DFT results

1. N replacing O near the interface of an amorphous SiO2 layer on amorphous InGaZnO4, 0.3 Å into the amorphous SiO2 from interface 1, at a site bonded to 1 In + 1 Si + 1 Zn: hybrid DFT (HSE06) (remark: one site in one model) net magnetic moment (spin only) in charge state 0 1 μB, nearest-neighbor distance of the N atom, to Si, charge state 0 1.733 Å, intrinsic atomic orbital (IAO) partial charge of N in charge state 0 -0.87 e, Hirshfeld spin moment of the N atom carrying the most spin, charge state 0 0.77 μB
2. V_O + N near the interface of o-HfO2(100) on amorphous SiO2, 0.7 Å into the orthorhombic HfO2 from interface 1: hybrid DFT (HSE06) (remark: one site in one model) net magnetic moment (spin only) in charge state +2 1 μB, nearest-neighbor distance of the N atom, to O, charge state +2 1.342 Å, intrinsic atomic orbital (IAO) partial charge of N in charge state +2 -0.32 e, Hirshfeld spin moment of the N atom carrying the most spin, charge state +2 0.55 μB
3. one Cl atom on free-standing monolayer 1H-WSe2 with two Se vacancies, one in each face and as close as they can be, at the transition state for passing through: r2SCAN+rVV10 (remark: bonds of the sheet break open) total magnetic moment 1 μB, magnitude of the largest atomic moment opposing the main one, in its PAW sphere 0.21 μB, magnitude of the largest atomic moment in its PAW sphere 0.23 μB
4. one H atom on a free-standing graphene sheet with a double-vacancy defect, at the transition state for passing through: HSE06-D3(BJ) on r2SCAN+rVV10 geometries (remark: the spin state depends on the k-mesh) total magnetic moment 1 μB
5. a P vacancy near the interface of pseudomorphic In0.5Ga0.5P on GaAs(001), 0.7 Å into the In0.5Ga0.5P from interface 1, at a site bonded to 3 Ga + 1 In: hybrid DFT (HSE06) (remark: one site in one model) net magnetic moment (spin only) in charge state +2 1 μB, shortest distance between neighboring atoms across the vacancy, Ga-In, charge state +2 4.12 Å, Hirshfeld spin moment of the In atom carrying the most spin, charge state +2 0.36 μB
6. substitutional Ge replacing the dangling-bond Al of the N3 back-bonded site near a Si3N4–polar Al0.25Ga0.75N interface, 0.7 Å into the Al0.25Ga0.75N from interface 1, the metal face, (0001), of Al0.25Ga0.75N against Si3N4: hybrid DFT (HSE06) (remark: one site in one model) net magnetic moment (spin only) in charge state 0 0.00 μB, nearest-neighbor distance of the Ge atom, to N, charge state 0 2.028 Å, intrinsic atomic orbital (IAO) partial charge of Ge in charge state 0 0.59 e
7. Al replacing Ga near the interface of an amorphous Al2O3 layer on amorphous InGaZnO4, 6.3 Å into the amorphous InGaZnO4 from interface 1, at a site bonded to 4 O: hybrid DFT (HSE06) (remark: one site in one model) net magnetic moment (spin only) in charge state 0 0.00 μB, nearest-neighbor distance of the Al atom, to O, charge state 0 1.763 Å, intrinsic atomic orbital (IAO) partial charge of Al in charge state 0 1.16 e
8. B on Si's site with added H near the interface of SiO2 on Si(001) (model 2), 8.0 Å into the Si from interface 1: hybrid DFT (HSE06) (remark: one site in one model) net magnetic moment (spin only) in charge state 0 0.00 μB